With r²SCAN, we obtain for ZrGaSn (Cmcm) a states at the Fermi level per eV per atom of its element (Zr 4d) of 0.84, a states at the Fermi level per eV per atom of its element (Ga 4s) of 0.047, a states at the Fermi level per eV per atom of its element (Ga 4p) of 0.21, a states at the Fermi level per eV per atom of its element (Sn 5s) of 0.029 and a states at the Fermi level per eV per atom of its element (Sn 5p) of 0.23. Calculations on Cr1 Cu2 Te4 (#121) with r2SCAN+rVV10 yield a states at the Fermi level per eV per atom of its element (Cu 3d) of 0.19, a states at the Fermi level per eV per atom of its element (Cr 3d) of 0.43, a states at the Fermi level per eV per atom of its element (Te 5s) of 0.004 and a states at the Fermi level per eV per atom of its element (Te 5p) of 0.46. With r²SCAN, we obtain for Au2 La5 N1 Rh1 (#36) a states at the Fermi level per eV per atom of its element (La 5d) of 0.73, a states at the Fermi level per eV per atom of its element (La 4f) of 0.076, a states at the Fermi level per eV per atom of its element (Rh 4d) of 0.13, a states at the Fermi level per eV per atom of its element (Au 5d) of 0.044 and a states at the Fermi level per eV per atom of its element (N 2p) of 0.077. Calculations on Ba1 Ga4 Pt2 Rh1 (#166) with r²SCAN yield a states at the Fermi level per eV per atom of its element (Ba 5d) of 0.48, a states at the Fermi level per eV per atom of its element (Rh 4d) of 0.71, a states at the Fermi level per eV per atom of its element (Pt 5d) of 0.44, a states at the Fermi level per eV per atom of its element (Ga 4s) of 0.10 and a states at the Fermi level per eV per atom of its element (Ga 4p) of 0.41. Calculations on BaAg2SnSb2 (P-3m1) with r2SCAN+rVV10 yield a states at the Fermi level per eV per atom of its element (Ba 5d) of 0.047, a states at the Fermi level per eV per atom of its element (Ag 4d) of 0.015, a states at the Fermi level per eV per atom of its element (Sn 5s) of 0.007, a states at the Fermi level per eV per atom of its element (Sn 5p) of 0.054, a states at the Fermi level per eV per atom of its element (Sb 5s) of 0.008 and a states at the Fermi level per eV per atom of its element (Sb 5p) of 0.086. Calculations on MnRu3 (P63/mmc) with r²SCAN yield a states at the Fermi level per eV per atom of its element (Mn 3d) of 0.46 and a states at the Fermi level per eV per atom of its element (Ru 4d) of 0.68. Calculations on As4 La8 P3 S1 (#166) with r2SCAN+rVV10 yield a states at the Fermi level per eV per atom of its element (La 5d) of 0.27, a states at the Fermi level per eV per atom of its element (La 4f) of 0.029, a states at the Fermi level per eV per atom of its element (As 4s) of 0.00, a states at the Fermi level per eV per atom of its element (As 4p) of 0.053, a states at the Fermi level per eV per atom of its element (P 3p) of 0.051 and a states at the Fermi level per eV per atom of its element (S 3p) of 0.023. Calculations on In1 Mg1 Zr1 (#38) with r²SCAN yield a states at the Fermi level per eV per atom of its element (Zr 4d) of 0.78, a states at the Fermi level per eV per atom of its element (In 5s) of 0.013 and a states at the Fermi level per eV per atom of its element (In 5p) of 0.22.